{"formula": "orthorhombic AlAs3Ga2", "sg": "Cmc2_1, No. 36", "case": "Cmc21 ordering, 56% unlike pairs", "xc": "PBEsol", "energy difference ΔE with respect to the Cmc21 arrangement having 33% dissimilar-atom pairs [meV/atom]": 1.363}